Simulation summary

formula; symmetry; theory; result
Ag3SO4; Fm-3m, No. 225; r²SCAN+D4, fully quasi-harmonic; mean linear thermal expansion at 300 K in the full quasi-harmonic approximation by r2SCAN 21.0 10⁻⁶/K
Ni2ZnF6; P4_2/mnm, No. 136; r²SCAN, fully quasi-harmonic; mean linear thermal expansion at 300 K in the full quasi-harmonic approximation by r2SCAN 7.8 10⁻⁶/K
LiCu2Ge; Fm-3m; DFT (r2SCAN); "mean linear thermal expansion at 300 K in the full quasi-harmonic approximation by r2SCAN 27.8 10⁻⁶/K; share of the positive part of the expansion at 300 K that modes with a negative Grüneisen parameter cancel, by r2SCAN 0.0 %"